Q: What does PBEsol ΔSCF on r2SCAN+rVV10 geometries give for a surface Zr atom (bonded to 6 O, and to O of the adsorbate; 1.4 Å below the adsorbate-free surface's top heavy atom) beside intact adsorbed MoO2Cl2 on bare monoclinic ZrO2(-111) (coverage 0.75 per nm²) (remark: its lab check passed, but had no case like this; at best metastable, as a reacted form is lower; less sure for a transition metal in a compound)?
A: The zirconium 3d5/2 core-electron binding energy shift (ΔCEBE) from the same level in the substrate is -0.08 eV.

Q: What does HSE06 ΔSCF on r2SCAN+rVV10 geometries give for a Zr atom (in C6H18N3Zr; bonded to 3 N, and to 3 O of the surface) of reacted ZrCp(NMe2)3 (split into C6H18N3Zr (on Al and O) and C5H5 (on Al)) on clean α-Al2O3(0001) slab (surface concentration Γ = 0.73 nm⁻²) (remark: not checked against measurements; other products may be lower; less sure, as electrons probably drifted into a level that the hole pulls down; less sure for a transition metal in a compound)?
A: The core-level Zr 3d5/2 binding-energy shift (relative to Zr bonded to 3 N and 5 C in gaseous ZrCp(NMe2)3) is 1.44 eV.

Q: What does PBEsol ΔSCF on r2SCAN+rVV10 geometries give for a Zr atom (bonded to 3 N and 5 C, and to N of the surface) of intact adsorbed ZrCp(NMe2)3 on a-Si3N4 with 4.3 NH2/nm² and 4.3 NH/nm² (surface concentration Γ = 0.86 nm⁻²) (remark: not checked against measurements; one small patch, and a learned potential made the glass; the surface is metastable, as it has a lower form; partly dissociated, with a bond stretched by over 18%; a bond of the surface opens; less sure for a transition metal in a compound)?
A: The core-level Zr 3d5/2 binding-energy shift (relative to Zr bonded to 3 N and 5 C in gaseous ZrCp(NMe2)3) is 0.01 eV.

Q: What does r2SCAN ΔSCF on r2SCAN+rVV10 geometries give for a Zr atom (in C6H18N3Zr; bonded to 3 N, and to Si of the surface) of the adsorbed product of the step Si-H* + Zr(NMe2)4 → Si-Zr(NMe2)3* + HNMe2 on (2×1)-reconstructed Si(100) surface with each dimer atom capped by one H (surface concentration Γ = 0.85 nm⁻²) (remark: not checked against measurements; the product may have lower forms; less sure for a transition metal in a compound)?
A: The core-level Zr 3d5/2 binding-energy shift (relative to Zr bonded to 4 N in gaseous Zr(NMe2)4) is -0.11 eV, the initial-state part of the Zr 3d5/2 shift (relative to Zr bonded to 4 N in gaseous Zr(NMe2)4) is 1.32 eV and the final-state (screening) part of the Zr 3d5/2 shift (relative to Zr bonded to 4 N in gaseous Zr(NMe2)4) is -1.43 eV.

Task: estimate the r2SCAN ΔSCF on r2SCAN+rVV10 geometries result for a surface Zr atom (bonded to 5 N; 0.1 Å below the surface's top heavy atom; one of 13 alike) of bare (100) face of ZrN (remark: its lab check passed, but had no case like this).
Answer: zirconium 3d5/2 core-electron binding energy shift (ΔCEBE) from the same level in the substrate 0.14 eV, initial-state contribution to the Zr 3d5/2 core-level shift relative to the substrate peak 0.26 eV and final-state (screening) contribution to the Zr 3d5/2 binding energy shift from the substrate line -0.12 eV

Task: estimate the r2SCAN ΔSCF on r2SCAN+rVV10 geometries result for a Zr atom (bonded to 4 Cl, and to O and Ir of the surface) of intact adsorbed ZrCl4 on Ir(111), with a quarter layer of O in fcc hollows (2×2) (coverage 0.98 per nm²) (remark: not checked against measurements; less sure for a transition metal in a compound).
Answer: zirconium 3d5/2 core-electron binding energy shift (ΔCEBE) from Zr bonded to 4 Cl in gaseous ZrCl4, after addition of the work function of the surface without adsorbate -2.59 eV, initial-state Zr 3d5/2 CLS vs Zr bonded to 4 Cl in ZrCl4(g), after adding Φ of the adsorbate-free surface 0.06 eV and core-hole relaxation component of the zirconium 3d5/2 binding energy shift relative to Zr bonded to 4 Cl in an isolated ZrCl4 molecule, vacuum-aligned by adding the work function of the adsorbate-free slab -2.65 eV

Task: estimate the PBEsol ΔSCF on r2SCAN+rVV10 geometries result for a Zr atom (bonded to 4 N, and to 2 O of the surface) of intact adsorbed Zr(NMe2)4 on hydroxylated monoclinic HfO2(-111), with 2.3 terminal OH and 2.3 bridging OH per nm² (coverage 0.76 per nm²) (remark: not checked against measurements; at best metastable, as a reacted form is lower; less sure for a transition metal in a compound).
Answer: core-level Zr 3d5/2 binding-energy shift (relative to Zr bonded to 4 N in gaseous Zr(NMe2)4) 0.77 eV

Q: What does PBEsol ΔSCF on r2SCAN+rVV10 geometries give for a Zr atom (bonded to 4 Cl, and to O of the surface) of intact adsorbed ZrCl4 on TiN(111) with a mixed O/OH termination (O:OH = 2:1) filling all sites of the next N layer (surface concentration Γ = 1.08 nm⁻²) (remark: not checked against measurements; an idealized termination; less sure for a transition metal in a compound)?
A: The zirconium 3d5/2 core-electron binding energy shift (ΔCEBE) from Zr bonded to 4 Cl in gaseous ZrCl4, after addition of the work function of the surface without adsorbate is -4.10 eV.

Q: What does PBEsol ΔSCF on r2SCAN+rVV10 geometries give for a Zr atom (in C7H11NZr; bonded to N and 5 C, and to 2 O of the surface) of the adsorbed product of the step O-Zr(C5H5)(NMe2)2* + H → O-Zr(C5H5)(NMe2)* + HNMe2 (earlier: ZrCp(NMe2)3 binds at O-H and loses NMe2 as HNMe2) on α-cristobalite SiO2 (101) with silanol number α_OH = 4.9 nm⁻² (single silanols) (surface concentration Γ = 0.61 nm⁻²) (remark: not checked against measurements; the product may have lower forms; about the mean of a spin-split line; less sure for a transition metal in a compound)?
A: The core-level Zr 3d5/2 binding-energy shift (relative to Zr bonded to 3 N and 5 C in gaseous ZrCp(NMe2)3) is 0.35 eV.

Q: What does r2SCAN ΔSCF on r2SCAN+rVV10 geometries give for a Zr atom (bonded to 4 Cl, and to 2 N of the surface) of intact adsorbed ZrCl4 on bare (10-10) face of AlN (surface concentration Γ = 1.08 nm⁻²) (remark: not checked against measurements; less sure, as electrons probably drifted into a level that the hole pulls down; less sure for a transition metal in a compound)?
A: The zirconium 3d5/2 core-electron binding energy shift (ΔCEBE) from Zr bonded to 4 Cl in gaseous ZrCl4 is -2.09 eV and the final-state contribution to the Zr 3d5/2 core-level shift relative to Zr bonded to 4 Cl in gas-phase ZrCl4 is -1.75 eV.

Task: estimate the PBEsol ΔSCF on r2SCAN+rVV10 geometries result for a Zr atom (bonded to 3 N and 5 C, and to O of the surface) of intact adsorbed ZrCp(NMe2)3 on O-precovered Ru(0001) (0.25 ML, hcp sites, 2×2) (surface concentration Γ = 0.99 nm⁻²) (remark: not checked against measurements; less sure for a transition metal in a compound).
Answer: core-level Zr 3d5/2 binding-energy shift (relative to Zr bonded to 3 N and 5 C in gaseous ZrCp(NMe2)3, after adding the adsorbate-free surface's work function) 0.44 eV

Task: estimate the r2SCAN ΔSCF on r2SCAN+rVV10 geometries result for a Zr atom (in C6H18N3Zr; bonded to 3 N, and to Si of the surface) of the adsorbed product of the step Si-H* + Zr(NMe2)4 → Si-Zr(NMe2)3* + HNMe2 on Si0.5Ge0.5(100)-(2×1), with one H on each dimer atom (coverage 0.82 per nm²) (remark: not checked against measurements; one random arrangement of the alloy; the product may have lower forms; less sure for a transition metal in a compound).
Answer: core-level Zr 3d5/2 binding-energy shift (relative to Zr bonded to 4 N in gaseous Zr(NMe2)4) -0.17 eV, initial-state part of the Zr 3d5/2 shift (relative to Zr bonded to 4 N in gaseous Zr(NMe2)4) 1.29 eV and final-state (screening) part of the Zr 3d5/2 shift (relative to Zr bonded to 4 N in gaseous Zr(NMe2)4) -1.46 eV